Calculated properties

ZrV2H3 (C2)
functional: DFT-r2SCAN
net magnetic moment: 0.00 μB/atom

ErNb3C4 (P2/c)
functional: DFT-r2SCAN
remark: 4f moments left out
net magnetic moment: 0.00 μB/atom

lead pyrotantalate (Pb2Ta2O7) (Cmc21)
functional: DFT-HSE06
net magnetic moment: 0.00 μB/atom

Cs2Ni3P3 (P-6m2)
functional: r2SCAN+rVV10
net magnetic moment: 0.00 μB/atom

SrSbS2Cl (Pnma)
functional: r2SCAN+rVV10
net magnetic moment: 0.00 μB/atom

nitrosyl fluoride (NOF) (Pnma)
functional: r2SCAN+D4
net magnetic moment: 0.00 μB/atom

ThPtSi (P-6m2)
functional: DFT-r2SCAN
net magnetic moment: 0.00 μB/atom

Pd2HgH2 (I4/mmm)
functional: DFT-PBEsol
net magnetic moment: 0.00 μB/atom

Zr11Rh7 (P1)
functional: DFT-r2SCAN
net magnetic moment: 0.00 μB/atom

Sc2Tc3Al (P63/mmc)
functional: DFT-r2SCAN
net magnetic moment: 0.00 μB/atom

Na2O2 (P-6m2)
functional: r2SCAN+rVV10
net magnetic moment: 0.00 μB/atom

indium(III) phosphide (InP)
functional: DFT-r2SCAN
net magnetic moment: 0.00 μB/atom

zinc hexathiohypodiphosphate (Zn2P2S6) (C2/m)
functional: r2SCAN+D4
net magnetic moment: 0.00 μB/atom

Na2SbAsSe4 (P1)
functional: r2SCAN+rVV10
net magnetic moment: 0.00 μB/atom

antimonyl bromide (SbOBr) (Ama2)
functional: r2SCAN+D4
net magnetic moment: 0.00 μB/atom

Cs2PbI6 (Fm-3m)
functional: r2SCAN+rVV10
net magnetic moment: 0.00 μB/atom